{"compound": "isolated neutral Sc–Rb diatomic system", "system": "lowest electronic state found, spin-unrestricted", "method": "scalar-relativistic r²SCAN", "S² expectation value at an internuclear distance of 2 Å": 2.02, "S² expectation value at an internuclear distance of 2.2 Å": 2.03, "S² expectation value at an internuclear distance of 2.4 Å": 2.06, "S² expectation value at an internuclear distance of 2.6 Å": 2.11, "S² expectation value at an internuclear distance of 2.8 Å": 2.14, "S² expectation value at an internuclear distance of 3 Å": 2.17}
{"compound": "isolated neutral K–Lu diatomic system", "system": "lowest electronic state found, spin-unrestricted", "method": "scalar-relativistic r²SCAN", "S² expectation value at an internuclear distance of 2.2 Å": 2.06, "S² expectation value at an internuclear distance of 2.4 Å": 2.09, "S² expectation value at an internuclear distance of 2.6 Å": 2.11, "S² expectation value at an internuclear distance of 2.8 Å": 2.12, "S² expectation value at an internuclear distance of 3 Å": 2.14, "S² expectation value at an internuclear distance of 3.25 Å": 2.14}
{"compound": "isolated neutral N–W diatomic system", "system": "lowest electronic state found, spin-unrestricted", "method": "scalar-relativistic r²SCAN", "S² expectation value at an internuclear distance of 1.1 Å": 3.76, "S² expectation value at an internuclear distance of 1.2 Å": 3.76, "S² expectation value at an internuclear distance of 1.3 Å": 3.77, "S² expectation value at an internuclear distance of 1.4 Å": 3.77, "S² expectation value at an internuclear distance of 1.5 Å": 3.78}
{"compound": "isolated neutral B–Ba diatomic system", "system": "lowest electronic state found, spin-unrestricted", "method": "scalar-relativistic r²SCAN", "S² expectation value at an internuclear distance of 0.45 Å": 0.77, "S² expectation value at an internuclear distance of 0.5 Å": 0.78, "S² expectation value at an internuclear distance of 0.6 Å": 0.76, "S² expectation value at an internuclear distance of 0.7 Å": 0.75, "S² expectation value at an internuclear distance of 0.8 Å": 0.76, "S² expectation value at an internuclear distance of 0.9 Å": 0.76}